1. GdNiIn2 in Cmcm: DFT-r2SCAN closest Ni–In contact distance 2.66 Å, closest Gd–Ni contact distance 2.91 Å
2. C$_{9}$H$_{12}$N$_{2}$O$_{3}$S in No. 2: r2SCAN+rVV10 closest O–S contact distance 1.52 Å
3. BaPu$_{2}$F$_{8}$ in No. 2: r2SCAN+U closest Pu–F contact distance 2.31 Å, closest Ba–F contact distance 2.61 Å
4. KCdZnCl$_{5}$ in No. 15: r2SCAN+rVV10 closest Zn–Cl contact distance 2.26 Å, closest Cd–Cl contact distance 2.50 Å, closest K–Cl contact distance 3.06 Å
5. Ag$_{2}$InSnTe$_{4}$ in No. 121: r2SCAN+rVV10 closest Ag–Te contact distance 2.77 Å, closest In–Te contact distance 2.81 Å, closest Sn–Te contact distance 2.92 Å
6. Y$_{3}$PtAu$_{2}$In$_{3}$ in No. 189: DFT-r2SCAN closest Pt–In contact distance 2.78 Å, closest Au–In contact distance 2.90 Å, closest Y–Au contact distance 3.06 Å
7. La$_{2}$Ir$_{2}$Ga in No. 71: DFT-r2SCAN closest Ir–Ga contact distance 2.60 Å, closest La–Ir contact distance 3.05 Å
8. Na$_{3}$La$_{2}$YSe$_{6}$ in No. 12: r2SCAN+rVV10 closest Y–Se contact distance 2.88 Å, closest La–Se contact distance 2.98 Å, closest Na–Se contact distance 2.99 Å
9. Ba$_{2}$Sr$_{2}$Au in No. 123: DFT-r2SCAN closest Sr–Au contact distance 3.15 Å, closest Ba–Au contact distance 3.24 Å, shortest Ba–Ba distance 4.45 Å
10. MnHfTaO$_{6}$ in No. 102: r2SCAN+U closest Ta–O contact distance 1.92 Å, closest Mn–O contact distance 1.97 Å, closest Hf–O contact distance 2.06 Å
11. ErV$_{6}$Sn$_{6}$ in No. 191: DFT-r2SCAN shortest V–V distance 2.73 Å, closest V–Sn contact distance 2.78 Å, closest Er–Sn contact distance 3.02 Å
12. BaEuMgAs$_{2}$ in No. 36: r2SCAN+rVV10 closest Mg–As contact distance 2.65 Å, closest Eu–As contact distance 3.00 Å, closest Ba–As contact distance 3.31 Å
13. SrCd$_{2}$ in No. 74: DFT-r2SCAN shortest Cd–Cd distance 2.93 Å, closest Sr–Cd contact distance 3.48 Å
14. AgBiZnO$_{4}$ in No. 74: DFT-r2SCAN closest Bi–O contact distance 2.09 Å, closest Zn–O contact distance 2.10 Å, closest Ag–O contact distance 2.24 Å
15. V$_{10}$Si$_{6}$N in No. 162: DFT-r2SCAN closest V–N contact distance 2.04 Å, shortest V–V distance 2.39 Å, closest V–Si contact distance 2.45 Å
16. Zr3Cu2Al4 in C2/m: DFT-r2SCAN closest Cu–Al contact distance 2.41 Å, closest Zr–Al contact distance 2.91 Å